Task: estimate the DFT-HSE06 result for cubic F6MnRb2Zn in Fm-3m, no. 225.
Answer: computed min. direct gap 4.89 eV